DFT results

OH-terminated amorphous SiO₂ (4.1 OH nm⁻²), reaction O-H* + CoCp2 → O-Co(C5H5)* + CpH (CoCp2 = bis(cyclopentadienyl)cobalt) at a full inhibitor layer of bis(dimethylamino)dimethylsilane (bound by SiMe2(NMe2)2 + H* → SiC4H12N* + C2H7N; 2.1 per nm²), 1.45 nm² supercell by HSE06-D3(BJ)//r²SCAN+rVV10 (remark: not checked against measurements; one patch of a glass that a learned potential made; the slab has a lower form) → ETS relative to the separated reactants 1.97 eV, activation barrier from the adsorbed state 2.73 eV, transition-state destabilization by the inhibitor (positive if raised), inhibited minus uninhibited surface at their respective best sites 1.83 eV, ΔE, separated reactants → adsorbed products 0.54 eV
amorphous Si3N4 with 4.3 NH2 and 4.3 NH per nm², reaction [C2H3O2]* + Ru(dmpd)2 → dmpd* + [C2H3O2]Ru(dmpd) (Ru(dmpd)2 = bis(2,4-dimethylpentadienyl)ruthenium) at a full inhibitor layer of acetic acid (bound by AcOH + NH2* → C2H3O2* + NH3; 4.3 per nm²), less one molecule per cell,, 1.16 nm² cell by rev-vdW-DF2//r²SCAN+rVV10 (remark: not checked against measurements; from a constrained structure, not a true saddle; its edge-sharing tetrahedra may be unusually reactive; one patch of a glass that a learned potential made; the slab has a lower form) → ETS relative to the separated reactants 3.79 eV, activation barrier from the adsorbed state 4.50 eV